First-principles data

When a (110)-oriented ZnAl2SiN4 surface (space group Pmn2_1, orthorhombic) is calculated with r2SCAN, the IP is 5.61 eV.

When a (0001)-oriented Mg2P7Br surface (space group P-31m, trigonal) is calculated with r2SCAN, the IP is 6.13 eV.